Simulation summary

We ran transition-state theory on HSE06-D3(BJ)//r²SCAN+rVV10 on the reaction Ru(tmm)(CO)3 → Ru(tmm)(CO)2* + CO (Ru(tmm)(CO)3 = tricarbonyl(trimethylenemethane)ruthenium) at a full inhibitor layer of (dimethylamino)trimethylsilane (bound by SiMe3(NMe2) + H* → SiC3H9* + C2H7N; 3.1 per nm²) on hydroxylated m-HfO₂(-111) (2.3 terminal OH/nm², 2.3 bridging OH/nm²) (1.31 nm² cell, gas at 10 Pa) (remark: not checked against measurements; from a constrained structure, not a true saddle; the final products' energy is unknown; with estimated vibrations) and found that its lg(r_net / s⁻¹) per site, competing pathways excluded, T = 150 °C is -53.5, its lg(r_net / s⁻¹) per site, competing pathways excluded, T = 250 °C is -43.4 and its lg(r_net / s⁻¹) per site, competing pathways excluded, T = 350 °C is -36.6. We ran transition-state theory on r²SCAN+rVV10 on tricarbonyl(trimethylenemethane)ruthenium adsorbed on a full inhibitor layer of (dimethylamino)dimethyl(octyl)silane (bound by SiMe2(nOct)(NMe2) + H* → SiC10H23* + C2H7N; 2.8 per nm²) on amorphous SiO₂ surface bearing 4.1 OH groups per nm² (1.45 nm² cell) (remark: not checked against measurements; one patch of a glass that a learned potential made; the slab has a lower form; with estimated vibrations) and found that its Arrhenius activation energy Ea,des for desorption of the intact molecule, T = 250 °C is 0.64 eV, its log₁₀ of the Arrhenius prefactor for desorption of the intact molecule, in s⁻¹, at 250 °C is 17.6, its log10 k_des (k_des in s⁻¹) for desorption of the intact molecule at 150 °C is 9.9, its log10 k_des (k_des in s⁻¹) for desorption of the intact molecule at 250 °C is 11.4 and its log10 k_des (k_des in s⁻¹) for desorption of the intact molecule at 350 °C is 12.4. We ran r²SCAN+rVV10 on the reaction [C4H9S]* + ZrCp(NMe2)3 → NMe2* + [C4H9S]Zr(C5H5)(NMe2)2 (ZrCp(NMe2)3 = (cyclopentadienyl)tris(dimethylamido)zirconium) at a full inhibitor layer of butanethiol (bound by BuSH → C4H9S* + ½ H2; 5.6 per nm²), less one molecule per cell, on TiN(100) (clean surface) (1.78 nm² cell) (remark: not checked against measurements; from a constrained structure, not a true saddle; its electronic state is in doubt; the reference layer relaxed to a lower form) and found that its ETS − EIS, with the adsorbed state as initial state (IS) is 4.48 eV.